DFT results

cubic Mg₆CrS₈ (space group Fm3̄m, cubic) | r2SCAN | density of states within about 0.4 eV of the Fermi level 0.501 states/eV per atom | spin polarisation near the Fermi level 45.97 % | largest spin moment on one atom 2.769 μB
rhombohedral CaAu₂Al (space group R3̄m, rhombohedral) | PBEsol | density of states within about 0.4 eV of the Fermi level 0.447 states/eV per atom